r²SCAN predicts that an O atom (bonded to 1 In, 1 Ga and 1 Zn; 2.80 Å from the defect) at interstitial H (charge -1; as H on metal; nearest metals Zn at 1.6 Å, Zn at 1.7 Å, Ga at 2.5 Å, Ga at 2.8 Å and In at 3.5 Å) in amorphous InGaZnO4 (remark: such values missed their lab check; a learned potential made the glass; usually not the lowest form at this charge; includes a lasting rearrangement of the glass) has a C_Q(¹⁷O) of 4.74 MHz and an EFG asymmetry parameter η of 0.64. r²SCAN+rVV10 gives a substrate-free Hf0.5Zr0.5O2 film with a thickness of 12 cation layers, cut parallel to the (011) plane of the polar Pca21 crystal (polar axis c, Hf and Zr in alternate planes, with 3 H2O taken up on each face and 1 × (H⁺ taken off on the positive face and H⁺ added on the negative face) per 37 Å² cell) (remark: not checked against measurements) a layer-resolved ECoN, cation layer 7 from the positive (P+) polar surface of 6.8, a layer-resolved ECoN, cation layer 8 from the positive (P+) polar surface of 6.8, a layer-resolved ECoN, cation layer 9 from the positive (P+) polar surface of 6.8, a layer-resolved ECoN, cation layer 10 from the positive (P+) polar surface of 6.7, a layer-resolved ECoN, cation layer 11 from the positive (P+) polar surface of 6.7 and a layer-resolved ECoN, cation layer 12 from the positive (P+) polar surface of 6.3.